DFT results

Within r²SCAN, Ba3 Hg2 P4 (C2/m, #12) is found to have a mean atomic volume of 27.9 A^3/atom.
Li6 O6 U1(10-11) (R-3m, #166) (15.5 Å thick) was studied in HSE, where its calculated band-gap energy equals 4.13 eV.
A tellurium atom occupying a phosphorus lattice site (6-fold site) in Hf1 P2 Sr1 (R3m, #160) (substituted fraction x = 1/14) was studied in HISS, where its mean density of states in a window of roughly ±0.4 eV centred on EF equals 0.155 states/eV per atom.
Neutral carbon in an interstitial position in Bi1 Ge1 Se2 Y4 (P2/m, #10) (calculated in a cell of 32 atoms) was studied in r²SCAN, where its largest host-atom relaxation distance equals 0.328 Å.
The (010) surface of MgZn2Se2Te (Cm) (4.2 Å film) was studied in HSE, where its surface energy σ equals 0.28 J m⁻².
Within r2SCAN+rVV10, Ti substituting for V in Mg3V2O8 (Cmce) (1 in 4) is found to have a total spin magnetic moment of the cell of 1 μB and a maximum local spin moment of 0.315 μB.
Hg1 Mg1 P4 Pb2 (I-4, #82) was studied in r2SCAN0, where its mean atomic volume equals 26.0 A^3/atom.
Sc1 Te1(11-20) (P63/mmc, #194) (4.1 Å thick) was studied in GGA-PBEsol, where its workfunction equals 3.90 eV.
Within r²SCAN, the (11-20) surface of Cd4S3Te (R3m) (10.6 Å film) is found to have a valence band maximum below the vacuum level of 5.67 eV.
Within r2SCAN+rVV10, an indium atom occupying a tin lattice site (site 1 of 2) in Ag1 Cu4 Ni8 Sn3 (Pmmm, #47) (substituted fraction x = 1/6) is found to have a substitution energy of 0.23 eV.
The (101) surface of V2Mn3Al (P4/mmm) (8.2 Å film) was studied in r2SCAN+rVV10 (remark: doubtful: it includes the strain energy of another functional's geometry), where its surface energy σ equals 3.19 J m⁻².
Cl1 F4 Ge2 I1 K2 (Pm, #6) was studied in GGA-PBEsol (remark: doubtful), where its CBM effective mass equals 0.39 m0.